DFT results

- α-Al2O3, Ag substituting for Al (Ag(Al)), charge 0, spin 1, about C3 symmetry, nucleus: O with 4 Al at 1.85 to 1.97 Å, 4.73 Å from the atom with the most spin, mean of 3 alike: PBEsol on HSE06 geometries ¹⁷O Fermi contact term -1.59 MHz, anisotropic part b of the ¹⁷O hyperfine interaction (A∥ = a_iso + 2b) -1.36 MHz, oxygen-17 quadrupole coupling constant (QCC) 2.27 MHz, spin-up minus spin-down electron count in the atom's Voronoi cell 0.016 electrons